First-principles data

With GGA-PBEsol, we obtain for AgZn4(100) surface in C2/m (11.8 Å slab) a density of states within about 0.2 eV of the Fermi level of 0.284 states/eV per atom.
With r²SCAN, we obtain for the (010) surface of MgIrP in P21/c (5.2 Å film) a density of states within about 0.2 eV of the Fermi level of 0.500 states/eV per atom.
Calculations on NbWMo in I4mm with GGA-PBEsol yield a density of states within about 0.2 eV of the Fermi level of 0.422 states/eV per atom and a mean Fermi velocity of 8.003 10⁵ m/s.
Calculations on Zr5FeZn4 in P4/mmm with HSE yield a density of states within about 0.2 eV of the Fermi level of 0.313 states/eV per atom, a spin polarisation near the Fermi level of 4.25 % and a largest spin moment on one atom of 2.364 μB.
Calculations on MnPdGa2(110) surface in P4/mmm (5.9 Å slab) with HSE yield a density of states within about 0.2 eV of the Fermi level of 0.340 states/eV per atom, a spin polarisation near the Fermi level of -21.68 % and a largest spin moment on one atom of 4.113 μB.
With HSE, we obtain for a sheet of Sn3CuO4 in Amm2 (2 layers) a density of states within about 0.2 eV of the Fermi level of 0.104 states/eV per atom.
Calculations on Fe2Ni3Cu in P4/mmm with N12 yield a density of states within about 0.2 eV of the Fermi level of 0.736 states/eV per atom, a spin polarisation near the Fermi level of -50.91 % and a largest spin moment on one atom of 2.525 μB.
With DFT-LDA, we obtain for the (010) surface of MnP-type WP in Pnma (9.7 Å film) a density of states within about 0.2 eV of the Fermi level of 0.600 states/eV per atom.
Calculations on Cr2Rh3 in I4/mmm with HISS yield a density of states within about 0.2 eV of the Fermi level of 0.576 states/eV per atom.
Calculations on ScZr4Cu in P4/mmm with rMS-RPBEl yield a density of states within about 0.2 eV of the Fermi level of 1.205 states/eV per atom.
With HISS, we obtain for the (110) surface of Mg3RhCu2 in P4/mmm (8.9 Å film) (remark: doubtful) a density of states within about 0.2 eV of the Fermi level of 0.501 states/eV per atom.
With GGA-PBEsol, we obtain for a (001) film of MnGaSn (~12 Å thick, outermost Sn replaced by In) a density of states within about 0.2 eV of the Fermi level of 0.761 states/eV per atom, a spin polarisation near the Fermi level of 12.33 % and a largest spin moment on one atom of 2.557 μB.
With r²SCAN, we obtain for VWSn(110) surface in I4/mmm (8.9 Å slab) a density of states within about 0.2 eV of the Fermi level of 0.676 states/eV per atom, a spin polarisation near the Fermi level of -15.87 % and a largest spin moment on one atom of 1.465 μB.
Calculations on the (100) surface of Ta6Nb in C2/m (5.1 Å film) with r²SCAN yield a density of states within about 0.2 eV of the Fermi level of 1.109 states/eV per atom.
Calculations on AgAu3Sn(110) surface in C2/c (9.1 Å slab) with GGA-PBEsol yield a density of states within about 0.2 eV of the Fermi level of 0.263 states/eV per atom.
With vdW-DF2, we obtain for BaCu2Al in Pmmn a density of states within about 0.2 eV of the Fermi level of 0.633 states/eV per atom.
Calculations on LaPdAuGe2(100) surface in P4/nmm (6.6 Å slab) with N12 yield a density of states within about 0.2 eV of the Fermi level of 0.785 states/eV per atom.
Calculations on CoNi in P-6m2 with BEEF-vdW yield a density of states within about 0.2 eV of the Fermi level of 1.029 states/eV per atom, a mean Fermi velocity of 3.211 10⁵ m/s, a spin polarisation near the Fermi level of -72.37 % and a largest spin moment on one atom of 1.658 μB. Experimentally, CoNi (Fm-3m) has an ordered moment of 1.8 μB (for Co, neutron diffraction).
Calculations on a (110) film of VPd2Cu (~8 Å thick, outermost Cu replaced by Li) with GGA-PBEsol yield a density of states within about 0.2 eV of the Fermi level of 0.983 states/eV per atom.
Calculations on HfTiCu(110) surface in P4/nmm (10.8 Å slab) with GGA-PBEsol yield a density of states within about 0.2 eV of the Fermi level of 1.085 states/eV per atom.
With HSE, we obtain for the (100) surface of Sr2Pd2Bi3 in C2/m (5.3 Å film) a density of states within about 0.2 eV of the Fermi level of 0.197 states/eV per atom.
Calculations on BaScSn in P4/nmm with GGA-PBEsol yield a density of states within about 0.2 eV of the Fermi level of 1.238 states/eV per atom, a shear modulus (Hill average) of 15.34 GPa, a Young's modulus (Hill average) of 40.29 GPa, an elastic constant C11 of 66.67 GPa, an elastic constant C12 of 13.32 GPa and an elastic constant C13 of 29.93 GPa.
Calculations on BaHg2(110) surface in Imma (6.5 Å slab) with BEEF-vdW yield a density of states within about 0.2 eV of the Fermi level of 0.923 states/eV per atom.
Calculations on a (101) film of Mg2Pt4Pd2B (around 9 Å thick, {111} surface in the parent cubic setting) with BEEF-vdW (remark: doubtful) yield a density of states within about 0.2 eV of the Fermi level of 0.534 states/eV per atom.